Simulation summary

r2SCAN+rVV10 predicts that a B-for-Se substitution (B$_{\mathrm{Se}}$) in gamma-indium monoselenide (No. 160) (Wyckoff 3a site, 3-fold coordinated by In, mean neighbour distance 2.65 Å) has a no. of unpaired electrons for defect charge 0 of 1, a no. of unpaired electrons for defect charge -1 of 0.0 and a m$_{loc}$(B), q = 0, PAW-sphere projection of 0.12 μ_B.